In experiments on LuCsO2 (phase not stated), the density is 7.8 g/cm³. When LuCsO2 in I-42d, no. 122 is calculated with r2SCAN+rVV10, the calculated density is 6.39 g/cc, the E_hull (compound itself excluded from the hull) is 55 meV atom⁻¹ and the cohesive energy of the solid is 5.66 eV/atom.